Computed values

1. CrSeI (P2$_1$/m, monoclinic), sheet, 1 layer: r²SCAN+rVV10 formation energy -0.8 eV per atom
2. AuInTe$_2$ (Pccm, orthorhombic): PET-OMat-S+D3(BJ) (machine-learned potential) (remark: doubtful: it relaxed to a cell whose proportions differ from the given one's by over 8%) bulk modulus 21 GPa
3. In$_3$NAsSb (Cm, monoclinic): MS1 density of states within about 0.4 eV of the Fermi level 0.126 states/eV per atom
4. Ru$_2$AuAl$_3$ (P4/mmm, tetragonal), (110) facet, 6.5 Å film: HSE calculated band gap 0.0 eV
5. Zr$_3$PtNi$_2$Zn$_3$ (P31m, trigonal), neutral missing Ni atom (VNi), 27-atom cell, from the pure elements: HSE (remark: doubtful: it includes the strain energy of another functional's geometry) formation energy 1.9 eV
6. RhCoP (P4/nmm, tetragonal), (100) facet, 3.5 Å film: HSE density of states within about 0.2 eV of the Fermi level 0.277 states/eV per atom, spin polarisation near the Fermi level 20.80 %, largest spin moment on one atom 1.591 μB
7. CoNiCu5 (C2/c): GGA-PBEsol density 9.357 g/cm³, mean distance to the nearest neighbour 2.477 Å, lattice constant a 4.339 Å, lattice constant b 17.50 Å, lattice constant c 4.340 Å, β of the conventional cell 110.3 °
8. BaSrBiSbO6 (R3), neutral O vacancy (4-fold site), 30-atom cell: HSE calculated widest gap near the Fermi level 2.373 eV, calculated gap between filled and empty levels 2.373 eV
9. MgIn$_2$SiO$_6$ (I4/m, tetragonal): MACE-MPA-0 (machine-learned potential) highest zone-centre vibration of the computed cell 873.3 cm⁻¹
10. ErScP$_2$O$_8$ (I$\bar{4}$m2, tetragonal): GGA-PBEsol magnetic moment 0.2 μB per atom
11. gamma-Ni, (111) facet, 8.0 Å film: LDA (remark: doubtful: it includes the strain energy of another functional's geometry) surface energy 2.5 J/m²; vs measured: Ni (Fm-3m): mean surface energy = 1.73 J/m²
12. Mg$_6$ZnAl (C2/m, monoclinic), Ga substitutional on Zn (GaZn), 1 in 4: GGA-PBEsol density of states within about 0.4 eV of the Fermi level 0.379 states/eV per atom
13. Hf$_2$CSb (P6$_3$/mmc, hexagonal), (11$\bar{2}$0) facet, 6.8 Å film: r²SCAN work function 3.9 eV
14. BeZn$_7$Te$_8$ (Amm2, orthorhombic), Cd substitutional on Zn (CdZn) (site 2 of 4), 1 in 14: TM (remark: doubtful: it includes the strain energy of another functional's geometry) substitution energy 0.1 eV
15. In$_4$Al$_3$GaS$_6$Se$_2$, sheet: TPSS (remark: doubtful) ionization energy 6.3 eV
16. Cu$_2$GeS$_3$ (Cm, monoclinic), Pd substitutional on Ge (PdGe), 1 in 5: r²SCAN density of states within about 0.4 eV of the Fermi level 0.286 states/eV per atom